Simulation summary

According to MACE-MPA-0 (machine-learned potential), GaBAs$_{2}$ in R3m, rhombohedral has a volume of 18.5 Å³ per atom.